A Te<sub>As</sub> center in In<sub>3</sub>AsSb<sub>2</sub> (No. 8) (site fraction 1/5) was studied in revPBE (remark: doubtful), where its ΔE<sub>sub</sub> equals -0.2 eV.
Within AM05, a Sb<sub>Te</sub> center in Ge<sub>4</sub>TeSe<sub>3</sub> (No. 160) (site fraction 1/4) (remark: doubtful: it includes the strain energy of another functional's geometry) is found to have a ΔE<sub>sub</sub> of 0.6 eV.
Ca substituting for Na in NaCrSe2 (R-3m) (1 in 7) was studied in PBE (remark: doubtful: it includes the strain energy of another functional's geometry), where its ΔE<sub>sub</sub> equals -1.0 eV.
An Al<sub>In</sub> center in In<sub>2</sub>Sc<sub>3</sub>N<sub>5</sub> (No. 166) (site fraction 1/6) was studied in r2SCAN, where its ΔE<sub>sub</sub> equals -2.3 eV.
Within PET-MAD-S 1.6 (machine-learned potential), a Lu<sub>La</sub> center in Mg<sub>17</sub>La<sub>2</sub> (No. 166) (site fraction 1/4) is found to have a ΔE<sub>sub</sub> of 1.2 eV.
Sb substituting for Se in SnGe2SeTe2 (P3m1) (1 in 4) was studied in LAK (remark: doubtful: it includes the strain energy of another functional's geometry), where its ΔE<sub>sub</sub> equals 1.2 eV.
Within PBEsol, a Pb<sub>Bi</sub> center (7-fold site) in Bi<sub>2</sub>MnSe<sub>4</sub> (No. 2) (site fraction 1/8) (remark: not the ground state) is found to have a ΔE<sub>sub</sub> of -0.3 eV.
A Si<sub>P</sub> center in Ga<sub>2</sub>InPAs<sub>2</sub> (No. 8) (site fraction 1/5) was studied in PBEsol (remark: doubtful), where its ΔE<sub>sub</sub> equals 1.5 eV.
Within PBE+D3(BJ), a Br<sub>Te</sub> center (site 2 of 4) in Ga<sub>3</sub>In<sub>3</sub>Se<sub>2</sub>Te<sub>4</sub> (No. 8) (site fraction 1/12) (remark: doubtful) is found to have a ΔE<sub>sub</sub> of -0.1 eV.
Within PET-MAD-S 1.6 (machine-learned potential), a Sb<sub>Si</sub> center in diamond cubic Si (No. 227) (site fraction 1/54) is found to have a ΔE<sub>sub</sub> of 0.6 eV.
Within PBE+D3(BJ), a Mo<sub>W</sub> center in WNbSe<sub>4</sub> (No. 164) (site fraction 1/6) is found to have a ΔE<sub>sub</sub> of -0.4 eV.
A Cd<sub>Ga</sub> center in GaAl<sub>3</sub>O<sub>6</sub> (No. 146) (site fraction 1/4) was studied in PET-OMat-S (machine-learned potential), where its ΔE<sub>sub</sub> equals 3.8 eV.